When Ag2CuIn (P3m1) is calculated with rev-vdW-DF2, the density of states within about 0.2 eV of the Fermi level is 0.294 states/eV per atom and the mean Fermi velocity is 10.47 10⁵ m/s.
We ran PET-OMAD-S (machine-learned potential) on Pb3 Sn1 (C2/m, No. 12) (remark: doubtful; without LO-TO splitting) and found that its highest zone-center phonon is 85 cm⁻¹.